First-principles data

Task: estimate the r²SCAN, of the electrons alone, at long wavelengths result for lithium hydrosulfide (Ama2).
Answer: optical refractive index 1.725 and optical anisotropy Δn 0.005